Relaxed structures from a DFT study of Nb on Zr's site next to Sc on Zr's site in ZrO2 (P21/c)

They can include metastable forms, forms that only their symmetry keeps from distorting, and reference structures, such as a clean host or a free molecule. Many lattices were held, and may come from another functional. Learned potentials proposed many of the starting structures, and made any amorphous part.

A supercell with the defect (1 Nb, 96 O, 1 Sc and 46 Zr atoms, charge +1, net moment 1 μB), relaxed in HSE06:
144
Lattice="-4.2917 -10.4497 -5.2508 4.2917 -10.4497 5.2508 -11.1685 5.2249 5.2802" pbc="T T T"
Zr -3.367 -10.224 -3.71
O -4.932 -9.089 -2.747
O -4.526 -11.786 -2.516
O -4.479 -6.55 -2.501
O -2.665 -14.773 -1.854
O -7.728 -9.519 -1.919
O -2.617 -9.556 -1.831
O -2.618 -4.31 -1.829
Zr -6.068 -10.651 -1.512
Zr -6.062 -5.461 -1.511
Zr -3.82 -13.269 -1.098
Zr -8.96 -8.088 -1.113
Zr -3.811 -8.061 -1.087
O -2.11 -17.383 -0.767
O -2.116 -12.159 -0.782
O -7.272 -12.133 -0.783
O -12.437 -6.918 -0.755
O -7.266 -6.93 -0.766
O -2.11 -6.933 -0.791
O -0.218 -19.631 -0.118
O -5.375 -14.415 -0.143
O -0.229 -14.398 -0.132
O -10.532 -9.181 -0.105
O -5.377 -9.193 -0.119
O -0.228 -9.174 -0.127
O -10.532 -3.956 -0.115
O -5.323 -3.975 -0.101
O -0.246 -3.932 -0.131
O -4.925 -11.725 0.13
O -10.084 -6.502 0.139
O -4.931 -6.508 0.134
O 0.148 -1.304 0.19
O -3.04 -13.984 0.783
O -8.182 -8.779 0.766
O -3.045 -8.736 0.792
O -13.358 -3.506 0.815
O -8.187 -3.543 0.781
O -2.956 -3.479 0.825
Zr -1.228 -18.016 1.108
Zr -6.495 -12.835 1.11
Zr -1.347 -12.841 1.108
Zr -11.641 -7.614 1.118
Zr -6.502 -7.62 1.113
Zr -1.343 -7.606 1.086
Zr -11.642 -2.388 1.123
Zr -6.503 -2.392 1.115
Nb -1.383 -2.344 1.119
Zr -4.242 -15.462 1.527
Zr 0.928 -15.423 1.53
Zr -9.403 -10.23 1.542
Zr -4.237 -10.233 1.543
Zr 0.897 -10.235 1.531
Zr -9.401 -5.008 1.538
Zr -4.252 -5.014 1.546
Zr 0.893 -4.977 1.497
Sc -4.348 0.116 1.58
O -2.545 -6.114 1.837
O -2.499 -1.005 1.799
O -2.559 -16.668 1.854
O -7.7 -11.364 1.862
O -2.527 -11.348 1.854
O -7.704 -6.15 1.869
O -12.851 -6.134 1.872
O -7.703 -0.912 1.857
O -0.706 -3.782 2.423
O -5.795 -14.34 2.497
O -0.661 -14.326 2.508
O -10.972 -9.11 2.521
O -5.804 -9.105 2.515
O -0.641 -9.084 2.498
O -10.965 -3.888 2.52
O -5.815 -3.889 2.513
O -5.84 1.329 2.529
O -0.226 -6.529 2.743
O -5.353 -17.029 2.758
O -10.532 -11.793 2.775
O -5.359 -11.793 2.758
O -0.193 -11.785 2.767
O -10.515 -6.57 2.775
O -5.349 -6.555 2.76
O -5.376 -1.36 2.771
O -10.515 -1.347 2.771
O -8.62 -14.766 3.427
O -3.455 -14.778 3.401
O -8.626 -9.534 3.423
O -3.47 -9.544 3.427
O -8.63 -4.316 3.43
O -3.487 -4.317 3.418
O -8.645 0.897 3.433
O 1.658 -9.554 3.512
Zr -6.919 -15.91 3.74
Zr -12.101 -10.663 3.74
Zr -6.922 -10.67 3.741
Zr -6.929 -5.444 3.747
Zr -1.807 -5.446 3.738
Zr -12.078 -0.212 3.749
Zr -6.93 -0.219 3.744
Zr -1.763 -10.668 3.762
Zr -12.071 -5.447 3.757
Zr 0.428 -8.012 4.113
Zr -9.812 -13.284 4.161
Zr -4.673 -13.293 4.155
Zr 0.467 -13.271 4.159
Zr -9.829 -8.058 4.17
Zr -4.677 -8.062 4.166
Zr -9.83 -2.833 4.173
Zr -4.692 -2.83 4.17
Zr -9.832 2.377 4.17
O -8.123 -12.156 4.483
O -2.978 -12.159 4.475
O 2.221 -12.201 4.521
O -8.133 -6.917 4.507
O -2.965 -6.929 4.476
O -8.131 -1.715 4.495
O -6.246 -9.175 5.144
O -1.07 -9.155 5.128
O -6.246 -3.953 5.151
O -0.653 -11.755 5.376
O -10.921 -11.701 5.401
O -5.788 -11.723 5.387
O -10.949 -6.484 5.413
O -5.79 -6.495 5.403
O -0.614 -6.518 5.385
O -10.949 -1.256 5.396
O -5.795 -1.272 5.398
O 1.334 -8.844 6.008
O -3.908 -8.747 6.048
O -3.9 -3.52 6.045
O -9.061 -8.721 6.065
O -9.075 -3.516 6.095
O -9.06 1.708 6.051
Zr -7.353 -7.604 6.382
Zr -2.19 -7.649 6.375
Zr -7.365 -2.389 6.381
Zr -5.112 -10.232 6.787
Zr -5.096 -5.005 6.796
O -8.549 -11.338 7.111
O -3.399 -6.14 7.107
O -8.574 -0.892 7.112
O -8.569 -6.123 7.159
O -6.676 -9.105 7.77
O -6.676 -3.889 7.785
O -6.227 -6.561 8.053
Zr -7.782 -5.436 9.018
